MgAg₂SiSe₄ [I4̄2m, #121], [001] axis strained uniaxially by +3% by TM => strain-induced change in total energy 1.947 meV atom⁻¹, uniaxial stress (tension positive) 0.892 GPa